Simulation summary

Within PBEsol, Zr4Ta4Al3Ga (Amm2, no. 38) is found to have an electronic density of states near the Fermi level (within about 0.4 eV) of 0.795 states/eV per atom.
Within LAK, TiMoGeC3 (P3m1, no. 156) (+1.6% biaxial (0001) strain at constant perpendicular cell length) is found to have an electronic density of states near the Fermi level (within about 0.4 eV) of 0.167 states/eV per atom.
Within LDA, RuPtO4 (Cmmm, no. 65) is found to have an electronic density of states near the Fermi level (within about 0.4 eV) of 0.569 states/eV per atom.
Ni6In5Sn (R32, no. 155) (under +1.5% shear between [0001] and [1-100]) was studied in r2SCAN+rVV10, where its electronic density of states near the Fermi level (within about 0.4 eV) equals 0.497 states/eV per atom, its strain energy equals 0.592 meV per atom and its σ_shear equals 0.752 GPa.